Simulation summary

[r²SCAN+rVV10] clean germanium (111) surface with a 2×2 array of adatoms, reaction SnH4(g) → SnH3* + H* (dissociative adsorption; SnH3 goes to the Ge rest atom and H to the Ge adatom) at an adatom and the nearest rest atom (bare Ge and bare Ge), periodic surface cell, 1.66 nm²: formed Sn-Ge bond length in the final state (FS) = 2.61 Å, formed H-Ge bond length in the final state (FS) = 1.55 Å